First-principles data

| Compound | Symmetry | System | Functional | Remark | Result |
|---|---|---|---|---|---|
| C | - | sheet, two layers, parallel, C over a hollow | HSE06 | doubtful | work function φ 4.30 eV |
| PdNiSiGe | No. 4 | SL with (m, n) = (2, 2) | MACE-MPA-0 (machine-learned potential) | - | B$_0$ 136 GPa |
| TaSe$_2$ | - | two-dimensional (2D) nanosheet, bilayer, one layer rotated by 180°, Se at the hollow site | r2SCAN+rVV10 | - | DOS within ~0.2 eV of E$_F$ 0.759 states/eV per atom; adhesion energy between the two layers 0.343 J m-2 |
| CsK$_3$Hg$_4$Sb$_4$ | No. 10 | - | PBE | - | formation energy -0.37 eV atom⁻¹ |